Within DFT-PBEsol, Pbcn-phase HfO2 with Ce substituting 6.25% of the cations (polar-phase (111) in-plane lattice, ε∥ = +2%, this phase in its lowest-energy epitaxial orientation, single quasirandom Hf30Ce2O64 supercell) (remark: not checked against measurements) is found to have a calculated band gap (counting any defect levels) of 2.13 eV.

polar orthorhombic (Pca21) HfO2 with Gd on 6.25% of the cation sites and compensating vacancies on 1.56% of the O sites ((001) film at -1% biaxial strain, one quasi-random Hf30Gd2O63 cell) was studied in HSE06 on r2SCAN+rVV10 geometries (remark: not checked against measurements; 4f levels left out), where its calculated band gap (counting any defect levels) equals 4.91 eV.

wurtzite AlN co-doped with Mg (33.3% of cation sites) and Ta (16.7% of cation sites) (zero stress, single Al24Mg16Ta8N48 SQS, lowest-energy unconstrained switching path found, 48 f.u. reversed) was studied in HSE06 on r2SCAN+rVV10 geometries (remark: the saddle is unconfirmed), where its calculated band gap (at the transition state) equals 2.62 eV.

Within HSE06 on r2SCAN+rVV10 geometries, calcium-doped Hf0.5Zr0.5O2 in the polar Pca2_1 phase, Ca on 3.12% of cation sites with compensating V_O on 1.56% of O sites (polar-phase (001) in-plane lattice, ε∥ = +1%, this phase in its lowest-energy epitaxial orientation, single quasirandom Zr16Hf15CaO63 supercell) (remark: not checked against measurements) is found to have a calculated band gap (counting any defect levels) of 5.12 eV.